formula; space group; method; calculated widest gap near the Fermi level [eV]; calculated gap between filled and empty levels [eV]
Tl4ZrS4; C2/m; DD-RSH-CAM+SOC; 1.688; 1.688